r²SCAN+rVV10 predicts that the reaction Ti(NMe2)4 → C8H23N4Ti* + H* (by C-H scission; Ti(NMe2)4 = tetrakis(dimethylamido)titanium) on bare Ru(0001) (1.01 nm² cell) (remark: not checked against measurements) has a reaction energy (from the separated reactants to the adsorbed products) of -4.35 eV.